With SevenNet-0 (machine-learned potential), we obtain for NaLi2Lu3Rh3Sb3 in Imm2, No. 44 a volume of 18 Å³ per atom.
Calculations on NiPtAl in Pnma, No. 62 with LDA yield a volume of 13 Å³ per atom.